1. SrBi₂O₄ (space group I4₁): HSE06 computed energy band gap 3.50 eV
2. C17H14NOP (space group P-1): HSE06 computed energy band gap 3.64 eV